DFT results

* cubic Ti6SnBi [Pm-3, No. 200]: r2SCAN density 6.89 g/cc, decomposition energy ΔE_d (compound minus competing phases) 4 meV per atom, E_coh 4.47 eV/atom, electronic density of states at the Fermi level N(E_F) 0.97 per eV per atom
* (121)-oriented orthorhombic YMoO3 surface [Pnma, No. 62]: band alignment (HSE06, as a correction to r2SCAN+U+rVV10) (remark: about 0.6 eV less on a face of like energy) HSE06 valence band offset (hole barrier) from GaAs at the most stable surface -0.56 eV, HSE06 min(CBO, VBO) vs. GaAs -0.56 eV
* (121)-oriented orthorhombic CaVO3 surface [Pnma, No. 62]: r2SCAN E_surf 1.09 J m-2
* LiMgPdGa [F-43m], (111) surface: r2SCAN+rVV10 (remark: perhaps lowered by a distortion) E_surf 0.91 J m-2